Computed values

Sn2S3Te [#156]; LDA; lowest zone-center optical phonon frequency (negative if imaginary) 26.56 cm⁻¹
MgPb2Ge2S5 [#160]; PET-OMat-S (machine-learned potential); lowest zone-center optical phonon frequency (negative if imaginary) -60.60 cm⁻¹
HfWSi2C4 [#156]; HSE06; lowest zone-center optical phonon frequency (negative if imaginary) 55.05 cm⁻¹
MgBe4S2Se3 [#44]; PET-MAD-S 1.6 (machine-learned potential); lowest zone-center optical phonon frequency (negative if imaginary) 66.82 cm⁻¹
MoNAs [#12]; r2SCAN; lowest zone-center optical phonon frequency (negative if imaginary) 95.40 cm⁻¹
Al3NPAs [#156]; PET-OMAD-S (machine-learned potential); lowest zone-center optical phonon frequency (negative if imaginary) 47.30 cm⁻¹
Cs5AuI4 (cesium gold iodide) [#139]; PBEsol; lowest zone-center optical phonon frequency (negative if imaginary) 10.93 cm⁻¹; average high-frequency dielectric constant 3.026; direction-averaged n(0) 1.739; n_e − n_o -0.001
In3PAs2 [#156]; PBEsol; lowest zone-center optical phonon frequency (negative if imaginary) 38.77 cm⁻¹